Calculated properties

Pb₂MgSnCl₈ [P2/m, No. 10]
functional: r²SCAN+rVV10
nearest neighbours (Mg–Cl): 2.52 Å
nearest neighbours (Sn–Cl): 2.80 Å
nearest neighbours (Pb–Cl): 2.86 Å

Sc5MoRu6 [Immm]
functional: r2SCAN
nearest neighbours (Mo–Ru): 2.65 Å
nearest neighbours (Sc–Ru): 2.70 Å

PrCd₂ [P6/mmm, No. 191]
functional: r2SCAN
nearest neighbours (Cd–Cd): 2.91 Å
nearest neighbours (Pr–Cd): 3.41 Å

C₁₀H₁₂N₆O [C2/c, No. 15]
functional: r²SCAN+rVV10
nearest neighbours (C–H): 1.09 Å
nearest neighbours (C–N): 1.16 Å
nearest neighbours (O–N): 1.26 Å

Ti₂NbAuC [P4/mmm, No. 123]
functional: r2SCAN
nearest neighbours (Ti–C): 2.09 Å
nearest neighbours (Nb–C): 2.13 Å
nearest neighbours (Nb–Au): 2.96 Å

Na₂LiMnBr₆ [P1, No. 1]
functional: r²SCAN+U+rVV10
nearest neighbours (Mn–Br): 2.49 Å
nearest neighbours (Li–Br): 2.54 Å
nearest neighbours (Na–Br): 2.83 Å

Ta₃WB₄ [Pm, No. 6]
functional: r2SCAN
nearest neighbours (B–B): 1.89 Å
nearest neighbours (W–B): 2.35 Å
nearest neighbours (Ta–B): 2.36 Å

Mg₂TlIn [R3̄m, No. 166]
functional: r2SCAN
nearest neighbours (Mg–In): 3.07 Å
nearest neighbours (Mg–Tl): 3.07 Å

SrCuZn₂F₈ [Cmmm, No. 65]
functional: r2SCAN
nearest neighbours (Cu–F): 1.94 Å
nearest neighbours (Zn–F): 2.02 Å
nearest neighbours (Sr–F): 2.35 Å

Sc₈Ge₃SeS₄ [R3̄m, No. 166]
functional: r2SCAN
nearest neighbours (Sc–S): 2.64 Å
nearest neighbours (Sc–Ge): 2.67 Å
nearest neighbours (Sc–Se): 2.73 Å

Cd(NH₃)₂B₆O₁₀N₂H₆ [Fdd2, No. 43]
functional: r²SCAN+rVV10
nearest neighbours (N–H): 1.01 Å
nearest neighbours (B–O): 1.36 Å
nearest neighbours (Cd–N): 2.28 Å

KIn₂NpCl₆ [R3, No. 146]
functional: r²SCAN+rVV10
nearest neighbours (Np–Cl): 2.72 Å
nearest neighbours (In–Cl): 2.99 Å
nearest neighbours (K–Cl): 3.02 Å

Sr₄IrSn₈ [Pmm2, No. 25]
functional: r2SCAN
nearest neighbours (Ir–Sn): 2.61 Å
nearest neighbours (Sn–Sn): 2.96 Å
nearest neighbours (Sr–Sn): 3.35 Å

Hf₂ZrPd₄P₄ [Pm, No. 6]
functional: r2SCAN
nearest neighbours (Pd–P): 2.38 Å
nearest neighbours (Hf–P): 2.56 Å
nearest neighbours (Zr–P): 2.67 Å

Ca₇Sn₆ [Pnma, No. 62]
functional: r2SCAN
nearest neighbours (Sn–Sn): 2.87 Å
nearest neighbours (Ca–Sn): 3.12 Å

Ba4Zn4N [I4/mmm]
functional: r2SCAN
nearest neighbours (Zn–N): 1.95 Å
nearest neighbours (Ba–N): 2.78 Å
nearest neighbours (Ba–Zn): 3.40 Å

LiHfAl₆ [P4/mmm, No. 123]
functional: r2SCAN
nearest neighbours (Al–Al): 2.81 Å
nearest neighbours (Li–Al): 2.81 Å
nearest neighbours (Hf–Al): 2.84 Å

K₂RhCl₆ [Fm3̄m, No. 225]
functional: r²SCAN+rVV10
nearest neighbours (Rh–Cl): 2.32 Å
nearest neighbours (K–Cl): 3.39 Å

Tl₂OsBr₂Cl₄ [C2/m, No. 12]
functional: r²SCAN+rVV10
nearest neighbours (Os–Cl): 2.30 Å
nearest neighbours (Os–Br): 2.50 Å
nearest neighbours (Tl–Cl): 3.34 Å

TiCu₆Zn [C2/m, No. 12]
functional: r2SCAN
nearest neighbours (Cu–Cu): 2.53 Å
nearest neighbours (Cu–Zn): 2.55 Å
nearest neighbours (Ti–Cu): 2.59 Å

C₆H₁₄N₄O₄S [C2/c, No. 15]
functional: r²SCAN+rVV10
nearest neighbours (H–N): 1.02 Å
nearest neighbours (C–H): 1.09 Å
nearest neighbours (C–O): 1.24 Å
nearest neighbours (O–S): 1.44 Å

Ce₃Au₃Sb₄ [I4̄3d, No. 220]
functional: r²SCAN+rVV10
nearest neighbours (Au–Sb): 2.83 Å
nearest neighbours (Ce–Au): 3.09 Å

MnAlSiO5 [Pnnm]
functional: r²SCAN+U
nearest neighbours (Si–O): 1.62 Å
nearest neighbours (Al–O): 1.80 Å
nearest neighbours (Mn–O): 1.87 Å

La₂Zn₄Ga₃Ge [P4̄m2, No. 115]
functional: r2SCAN
nearest neighbours (Zn–Ga): 2.46 Å
nearest neighbours (Zn–Ge): 2.57 Å
nearest neighbours (La–Ga): 3.30 Å